Simulation summary

antipolar Pbca HfO2 (001) slab in vacuum (6 cation layers), indexed on a 10.0 × 5.2 × 5.0 Å cell, bare, doped with 1 Al for Hf and 1 interstitial H per 52 Å² cell, dopants in the outermost cation layer by LDA on r²SCAN+rVV10 geometries (remark: the same calculation in r2SCAN+rVV10 missed its lab check) -> dopant site energy relative to the mid-film position (negative = more stable) -2.048 eV per Al
a free-standing (111) film of 6 cation layers cut from polar orthorhombic (Pca21) ZrO2, polar axis c, 1×2 cell, with 2 × (OH⁻ added on the positive face and H⁺ added on the negative face), doped with 2 Al for Zr and 1 O vacancy per 92 Å² cell, dopants in the outermost cation layer at the polarization's negative face by one-shot HSE06 on r²SCAN+rVV10 orbitals and geometries (remark: the same calculation in r2SCAN+rVV10 missed its lab check; includes a lasting rearrangement of the host) -> dopant site energy relative to the mid-film position (negative = more stable) -1.111 eV per Al